First-principles data

formula & symmetry & case & theory & remark & result \\
\hline
Ca3Ni2O6 & I4/mmm & - & PBEsol & - & D(E) averaged from about 0.4 eV below to about 0.4 eV above E_F 0.423 states/eV per atom; near-E_F spin polarization 14.52 %; highest spin moment of any atom 0.562 μB \\
Hf6MnZn5 & Immm & - & r2SCAN+rVV10 & - & D(E) averaged from about 0.4 eV below to about 0.4 eV above E_F 0.421 states/eV per atom \\
Pd3Cu4 & R-3 & Zn_Cu (next to 8 Cu), 1 in 16 & HSE06 & doubtful & D(E) averaged from about 0.4 eV below to about 0.4 eV above E_F 0.190 states/eV per atom \\
NiSbAs & Pmn21 & neutral N_i, 24-atom cell & SOGGA & - & D(E) averaged from about 0.4 eV below to about 0.4 eV above E_F 0.424 states/eV per atom \\
Ta3W2Mo3 & R-3m & - & r2SCAN+rVV10+SOC & - & D(E) averaged from about 0.4 eV below to about 0.4 eV above E_F 0.523 states/eV per atom \\
Mn3CuAl4 & P4/mmm & neutral v_Mn (site 2 of 2), 32-atom cell & PBEsol & - & D(E) averaged from about 0.4 eV below to about 0.4 eV above E_F 0.518 states/eV per atom; near-E_F spin polarization -30.37 %; net magnetic moment of the simulation cell (spin only) 23.98 μB; highest spin moment of any atom 2.322 μB \\
SrNi2Ge & P63/mmc & - & HSE06 & - & D(E) averaged from about 0.4 eV below to about 0.4 eV above E_F 0.432 states/eV per atom \\
Hf5TaC2 & P3m1 & N substituting for C (next to 3 Hf and 3 Ta), 12.5% N & PBEsol & - & D(E) averaged from about 0.4 eV below to about 0.4 eV above E_F 0.780 states/eV per atom \\
MgRh2PtB & P4/mmm & C substituting for B, 1 in 8 & r²SCAN & - & D(E) averaged from about 0.4 eV below to about 0.4 eV above E_F 0.571 states/eV per atom \\
Au9Ag2Sn & P4/mmm & neutral v_Ag, 24-atom cell & r2SCAN+SOC & - & D(E) averaged from about 0.4 eV below to about 0.4 eV above E_F 0.350 states/eV per atom \\
MgGa2 & I4/mmm & Zn_Mg, 1 in 9 & LDA & - & D(E) averaged from about 0.4 eV below to about 0.4 eV above E_F 0.382 states/eV per atom \\
ScZnIn & P63mc & neutral Zn interstitial, 36-atom cell & vdW-DF2 & - & D(E) averaged from about 0.4 eV below to about 0.4 eV above E_F 0.407 states/eV per atom \\
Ti2Pd3In & P-3m1 & Zr_Ti (next to 3 In, 8 Pd and 3 Ti), 1 in 12 & HSE06 & - & D(E) averaged from about 0.4 eV below to about 0.4 eV above E_F 0.593 states/eV per atom \\
ScIrGa2 & P21/m & - & r²SCAN & - & D(E) averaged from about 0.4 eV below to about 0.4 eV above E_F 0.523 states/eV per atom \\
Sc8As3PSb4 & I4/mmm & - & mBEEF & - & D(E) averaged from about 0.4 eV below to about 0.4 eV above E_F 0.134 states/eV per atom \\
Ta2Si (ditantalum silicide) & Pnma & - & HSE06 & - & D(E) averaged from about 0.4 eV below to about 0.4 eV above E_F 0.280 states/eV per atom \\